Calculated properties

transition-state theory on HSE06-D3(BJ)//r²SCAN+rVV10 with a ωB97M-V cluster correction gives the reaction O-Zr(MeCp)2(OMe)* + H2O → O-Zr(MeCp)2(OH)* + MeOH (co-reactant's ligand exchange; following O-H* + Zr(MeCp)2Me(OMe) → O-Zr(MeCp)2(OMe)* + CH4; the grafted Zr is bonded to one O of the surface) on α-cristobalite SiO2(101) with 4.9 single silanols per nm² (1.63 nm² cell) (remark: r2SCAN+rVV10 missed its lab check on barriers; a higher saddle may lie on the way) a log10 of the rate constant of crossing the barrier in s⁻¹ (from the adsorbed state, 300 °C) of 5.4 and a log10 of the rate constant of crossing the barrier in s⁻¹ (from the adsorbed state, 400 °C) of 6.4.